First-principles data

Formula, Symmetry, Case, Theory, Result
tetragonal Zr₅Al₃, "I4/mcm, no. 140", -, r2SCAN meta-GGA, charge-current spin polarization Pj (majority spin positive) 13 %; min. plasma freq. over all directions 1.73 eV; ħω_p (largest principal component) 3.05 eV; ρλ product 27.6 10⁻¹⁶ Ω m²; resistivity times electron mean free path along the axis where the product is smallest 16.7 10⁻¹⁶ Ω m²; ρλ along the worst axis 40.9 10⁻¹⁶ Ω m²
orthorhombic CdAsP, "I2₁2₁2₁, no. 24", -, r²SCANh, heat of formation -0.16 eV/atom
tetragonal Zr₂AuBe₂, "P4/mbm, no. 127", -, r2SCAN meta-GGA, heat of formation -0.45 eV/atom
InSiSe3, P-31m, -, r2SCAN meta-GGA, mean atomic volume 26.2 Å3/atom
AlSe, R3m, -, r2SCAN meta-GGA, magnetic moment 0.00 μB per atom
monoclinic CaLuF₅, "C2/c, no. 15", -, r2SCAN meta-GGA, magnetic moment 0.00 μB per atom
Ga2Al4O9, P-3c1, -, HSE06 hybrid DFT, calculated direct band gap 6.65 eV
orthorhombic YCu₂Sb₂, "Cmcm, no. 63", (151) face, r2SCAN meta-GGA, E_surf 0.77 J/m²